crystal & symmetry & method & remark & m$_{e}$* [m_0] \\
\hline
LaZrBiO6 & P312 & DFT (LDA) & - & 0.57 \\
Ba$_{2}$SrAl$_{2}$AsP$_{3}$ & Cm, #8 & DFT-HSE06 & - & 0.34 \\
Cd3ZnSe3Te & Cm & DFT-PBEsol & - & 0.06 \\
AgIn$_{2}$S$_{3}$I & Cm, #8 & DFT-PBEsol & - & 0.15 \\
Pb$_{2}$MgS$_{3}$ & P$\bar{3}$m1, #164 & WC & - & 0.27 \\
Fr$_{2}$K$_{4}$I$_{4}$BrCl & Cm, #8 & rSCAN & - & 0.37 \\
BeHg$_{2}$Se$_{2}$Te & Imm2, #44 & MGGAC & - & 0.13 \\
La$_{2}$SH$_{4}$ & R$\bar{3}$m, #166 & TM & - & 0.70 \\
Li$_{2}$PbCl$_{4}$ & C2/m, #12 & rev-vdW-DF2 & - & 0.55 \\
In$_{2}$GeS & I$\bar{4}$2d, #122 & DFT-r2SCAN & - & 0.03 \\
Ca$_{3}$BSbO$_{3}$ & P6$_{3}$/mmc, #194 & DFT (LDA) & - & 0.70 \\
Pb$_{4}$Se$_{2}$STe & Cm, #8 & DFT-r2SCAN & doubtful & 0.16 \\
NaLaHf$_{2}$O$_{6}$ & R3, #146 & DFT-PBEsol & doubtful & 2.11 \\
MgZn$_{7}$SSe$_{7}$ & P3m1, #156 & DFT-r2SCAN & - & 0.15 \\
LaSH & P6$_{3}$/mmc, #194 & WC & - & 0.41 \\
FrKI$_{2}$ & R$\bar{3}$m, #166 & BEEF-vdW & - & 0.35 \\
InAl$_{2}$SbAs$_{2}$ & Cm, #8 & PBEsol+D3(BJ) & - & 0.06 \\
Be$_{4}$Mg$_{3}$Se$_{2}$Te$_{5}$ & R3m, #160 & AM05 & - & 0.24 \\
Ca$_{6}$S$_{5}$Se & C2/m, #12 & LAK & doubtful & 0.44 \\
Ba$_{2}$ScO$_{3}$Cl & P4/nmm, #129 & r2SCAN+D3(BJ) & - & 0.58 \\
CsNaIn2Br4 & P2/m & r2SCAN+SOC & - & 0.50 \\
Sc$_{2}$ZnSiO$_{6}$ & R3, #146 & DFT-HSE06 & - & 0.53 \\
MgIn2GeN4 & I-4 & DFT-PBEsol & - & 0.11 \\
MgIn2SeSTe2 & P1 & DFT-r2SCAN & - & 0.20 \\